| Crystal | Space group | Functional | Average distance from the Lu site to its 5 nearest neighbors [Å] |
|---|---|---|---|
| ScLu2AlO6 | C2/m | HSE06 | 2.252 |